First-principles data

Formula	Symmetry	System	Functional	Remark	Electron work function [eV]
TiVCN	P4/mmm	(110) surface, 8.3 Å film	PBEsol	-	3.69
ScBa2CAs(11-20) surface	P-6m2, hexagonal	4.2 Å thick film	PBE	doubtful	2.12
PtNi(10-10) surface	R-3m, rhombohedral	5.4 Å thick film	PBEsol	-	5.25
InAgTi2(110) surface	P4mm, tetragonal	4.6 Å thick film	LDA	-	4.56